Calculated properties

When H$_\text{i}$ in B1 PbSe (defect formation energy minimized over growth conditions) is calculated with r²SCAN+rVV10 with HSE06 band edges, the formation energy (charge +1, Fermi level at VBM) is 1.31 eV and the formation energy (charge -1, Fermi level at VBM) is 2.49 eV.
When interstitial H in Cu2Ga2TeS3 [C2] (in the growth that favours it most) is calculated with r²SCAN with HSE06 band edges (remark: further charges may be stable), the formation energy (charge +1, Fermi level at VBM) is 0.92 eV, the formation energy (charge 0, Fermi level at VBM) is 1.93 eV and the formation energy (charge -1, Fermi level at VBM) is 2.88 eV.